Calculated properties

Ag2Br13 (space group P-1) / r2SCAN+rVV10 / field gradient Vzz (Ag) -4.61 ×10²¹ V/m² / field gradient's asymmetry (Ag) 0.94
CuIrS2 (space group R-3m) / r2SCAN+SOC / r2SCAN gap with the coupling 1.21 eV
ErPS (space group Pnma) / DFT-r2SCAN / mean Bader basin volume (Er) 14.2 Å³ / mean Bader basin volume (P) 20.2 Å³ / mean Bader basin volume (S) 23.5 Å³
MgV4O8 (space group Pm) / r2SCAN+U / hole mass (at 4° from a) 1.7 m_e / hole mass (along b) 2.0 m_e / hole mass (at 4° from the normal to the ab plane) 11 m_e
SrMg11Al (space group C2/m) / DFT-r2SCAN / interband ε2 (0.5 eV) 144 / interband ε2 (0.75 eV) 83 / interband ε2 (1 eV) 62 / interband ε2 (1.25 eV) 52 / interband ε2 (1.5 eV) 36 / interband ε2 (2 eV) 15
Mo2Pd9Cu (space group P4/mmm) / DFT-r2SCAN / electrons per atom (filled shells, Mo 4d) 5.0 / band centre from the Fermi level (filled shells, Mo 4d) -3.02 eV / electrons per atom (filled shells, Pd 4d) 9.2 / band centre from the Fermi level (filled shells, Pd 4d) -3.26 eV / electrons per atom (filled shells, Cu 3d) 9.8 / band centre from the Fermi level (filled shells, Cu 3d) -1.94 eV
Na2Ag2HgCl6 (space group C2/m) / DFT-HSE06 / theoretical band gap 2.93 eV
Sr2FeNbO6 (strontium iron niobate) (space group P2_1/c) / r2SCAN+U / electron mass (along b) 1.6 m_e / electron mass (at 18° from the normal to the bc plane) 2.5 m_e / electron mass (at 18° from c) 12 m_e
Fr3KSe2 (space group P-4m2) / r2SCAN+rVV10 shifted to the HSE06 gap / theoretical onset above band gap 0.72 eV / onset of direct absorption at 10 per μm 3.41 eV / direct absorption at 589 nm 0.00 per μm / efficiency of an ideal solar cell 0.5 μm thick by direct absorption 5.7 %
ScRu5Al4 (space group P4/mmm) / DFT-r2SCAN / interband ε2 (0.5 eV) 58 / interband ε2 (0.75 eV) 27 / interband ε2 (1 eV) 14 / interband ε2 (1.25 eV) 7.2 / interband ε2 (1.5 eV) 5.5 / interband ε2 (2 eV) 4.5
KCN (space group Cc) / DFT-r2SCAN / hole mass (at 4° from the normal to the ab plane) 8.0 m_e / hole mass (along b) 11 m_e / hole mass (at 4° from a) 28 m_e
Ba3O2F (space group Immm) / DFT-r2SCAN / interband ε2 (3 eV) 0.15 / interband ε2 (5 eV) 1.6
Ta2Ru5AlB2 (space group P4/mbm) / DFT-r2SCAN / resistivity times mean free path along worst axis 45.7 ×10⁻¹⁶ Ω m²
Ba2BN2Br (space group R-3m) / r2SCAN+rVV10 shifted to the HSE06 gap / onset of direct absorption at 1 per μm 4.58 eV / theoretical onset above band gap 1.24 eV / onset of direct absorption at 10 per μm 4.74 eV / direct absorption at 589 nm 0.00 per μm / efficiency of an ideal solar cell 0.5 μm thick by direct absorption 0.0 %
LaNi6Ga4 (space group P-6m2) / DFT-r2SCAN / absorption of a small sphere in water (400 to 700 nm) 19 μm²/μm³ / absorption of a small sphere in water (700 to 1350 nm) 5.0 μm²/μm³
Au5Sn7 (space group C2/m) / DFT-r2SCAN / electrons per atom (filled shells, Au 5d) 9.6 / band centre from the Fermi level (filled shells, Au 5d) -5.14 eV / electrons per atom (filled shells, Sn 5s) 1.7 / band centre from the Fermi level (filled shells, Sn 5s) -6.93 eV / electrons per atom (filled shells, Sn 5p) 2.5 / band centre from the Fermi level (filled shells, Sn 5p) -3.35 eV
orthorhombic lanthanum scandate / DFT-r2SCAN / bulk modulus 167 GPa
Rb2MgHF3 (space group Immm) / DFT-r2SCAN / volume 16.3 Å³ per atom
Hf2ZrNi2 (space group P4/mbm) / DFT-r2SCAN / field gradient Vzz (Hf) 11.7 ×10²¹ V/m² / field gradient's asymmetry (Hf) 0.70 / quadrupole coupling size (Hf) 955 MHz / highest NQR line (Hf) 194 MHz / field gradient Vzz (Zr) 7.68 ×10²¹ V/m² / field gradient's asymmetry (Zr) 0.00
Rb3TlPu2Se6 (space group C2/m) / r2SCAN+rVV10 / effective density of valence states at 300 K 1.1e+20 per cm³ / distance to the next valence band of its spin 0.34 eV / distance to the valence top of the other spin 0.06 eV
PuNi5 (space group P6/mmm) / DFT-r2SCAN / states at Fermi level with spin-orbit coupling 1.02 per eV per atom
TiTa2 (space group P4_2/mnm) / DFT-r2SCAN / plasma frequency 1.94 eV / rms Fermi velocity 1.56 ×10⁵ m/s / resistivity times mean free path 22.7 ×10⁻¹⁶ Ω m² / lowest plasma frequency 1.73 eV / highest plasma frequency 2.29 eV / resistivity times mean free path along best axis 17.7 ×10⁻¹⁶ Ω m²
Ta4BAs (space group P4/mcc) / DFT-r2SCAN (remark: metallic, and in good metals electrons carry most of the heat) / bulk over shear modulus 1.91 / longitudinal sound speed 5.15 km/s / transverse sound speed 2.86 km/s / mean sound speed 3.18 km/s / Debye temperature 383 K / minimum lattice thermal conductivity 0.99 W/(m K)
CoPdF6 (space group R-3) / r2SCAN+U / electrons per atom (filled shells, Co 3d) 7.0 / band centre from the valence band top (filled shells, Co 3d) -2.35 eV / electrons per atom (filled shells, Pd 4d) 7.6 / band centre from the valence band top (filled shells, Pd 4d) -3.92 eV / electrons per atom (filled shells, F 2p) 5.6 / band centre from the valence band top (filled shells, F 2p) -3.70 eV